Simulation summary

Ga-Zn-O in the amorphous phase (Ga:Zn at. ratio 1:5), O atom (neighbours Zn at 2.00 Å (which has 4 O), Zn at 2.01 Å (4 O), Zn at 2.05 Å (4 O), Zn at 2.06 Å (4 O); 2.86 Å from the defect) at an O vacancy (charge +2; the missing O was bonded to 1 Ga and 3 Zn; nearest metals Zn at 2.2 Å, Zn at 2.4 Å, Zn at 2.8 Å, Ga at 2.9 Å and Ga at 3.1 Å) by r²SCAN ΔSCF (remark: not checked against measurements; a learned potential made the glass; includes a lasting rearrangement of the glass; without the cell's charged background, about 0.2 eV higher per unit of positive charge) => E_B(O 1s) − ⟨E_B(O 1s, defect-free film)⟩ -0.03 eV
elementary reaction TiCl4* → TiCl3* + Cl* on the Si-terminated (111) surface of C54-phase TiSi2 at a preadsorbed H coverage of 17.6 nm⁻², 1.36 nm² surface supercell by optB88-vdW//rev-vdW-DF2 (remark: the same calculation in rev-vdW-DF2 missed its lab check on clean surfaces' barriers; the layer has a lower arrangement that the search missed; the barrier may be too high, as the path starts above the reactants' lowest state; the surface itself rearranges; the search may have missed a lower arrangement of the layer; may include a further rebuilding of the surface; it binds differently on the clean surface) => change in transition-state energy from the clean surface, with both energies relative to the gas 0.84 eV